Simulation summary

Q: What does r²SCAN+rVV10 give for a lead atom occupying an aluminum lattice site (site 5 of 8) in ordered AlAs0.875Sb0.125 in No. 8 (sublattice concentration 1/16) (remark: doubtful)?
A: The total spin magnetic moment of the cell is 0.333 Bohr magnetons and the largest on-site spin moment is 0.038 Bohr magnetons.

Task: estimate the mTASK result for a nitrogen atom occupying an oxygen lattice site in AuBa2O6Y in No. 225 (sublattice concentration 1/24).
Answer: total spin magnetic moment of the cell 0.994 Bohr magnetons and largest on-site spin moment 0.684 Bohr magnetons

Q: What does HSE give for a neutral Cu vacancy in CsLiCu2Br4 in I222 (32-atom cell) (remark: doubtful)?
A: The total spin magnetic moment of the cell is 1 Bohr magnetons.

Q: What does AM05 give for a tantalum atom occupying a molybdenum lattice site in strontium molybdate(VI) (SrMoO4) in No. 14 (sublattice concentration 1/4)?
A: The total spin magnetic moment of the cell is 1 Bohr magnetons and the largest on-site spin moment is 0.557 Bohr magnetons.